Crystal; Theory; Remark; Result
gas-phase reaction [MoCl4]2 → 2 MoCl4; r2SCAN-D4//PBE0-D3(BJ); "not checked against measurements; a ground state's spin is unsure"; dissociation enthalpy at 298 K 39.1 kJ/mol
the gas-phase reaction [Ti(NMe2)4]2 → 2 Ti(NMe2)4; ωB97M-V//PBE0-D3(BJ); "not checked against measurements; the dimer is a loose pair"; "dissociation enthalpy at 298 K 27.1 kJ/mol; Gibbs energy of reaction at 298 K and 1 bar -30 kJ/mol; Gibbs energy of reaction at 500 K and 1 bar -72 kJ/mol; Gibbs energy of reaction at 700 K and 1 bar -114 kJ/mol"